First-principles data

BeSe (beryllium selenide) [P4_2/mnm], (110) facet, terminated by a half-occupied layer of Be2Se2, with Be beneath, from the bulk band edges
functional: r2SCAN
electron affinity χ: 2.83 eV

(100)-oriented barite-type strontium sulfate surface, O-terminated, with S, 2 O and Sr beneath, from the bulk band edges
functional: r2SCAN
electron affinity χ: 2.40 eV

LaSb5O12 [R-3m], (01-12) surface, ending in SbO3 over O, from the bulk band edges
functional: r2SCAN
electron affinity χ: 3.20 eV

(0001)-oriented Bi2SrO6 surface [P-31m], terminated by a half-occupied layer of Sr, with 3 O beneath, from the bulk band edges
functional: r2SCAN
electron affinity χ: 3.96 eV

(201)-oriented HfGe2F8 surface [C2/m], Ge-terminated, with 2 F and F beneath, from the bulk band edges
functional: r2SCAN+rVV10
electron affinity χ: 2.17 eV

UO2(SeO3) (uranyl selenite) [P2_1/m], (001) facet, Se-terminated, with 2 O beneath, from the bulk band edges
functional: r2SCAN+rVV10
electron affinity χ: 4.88 eV

(11-20)-oriented Cu3TeS3Cl surface [R3m], terminated by a half-occupied layer of S, with Cu beneath, from the bulk band edges
functional: HSE06
electron affinity χ: 4.10 eV

(010)-oriented Mo4Gd4O11 surface [Pbam], Gd-terminated, with Gd and 4 O beneath, from the bulk band edges
functional: r2SCAN+U
electron affinity χ: 0.53 eV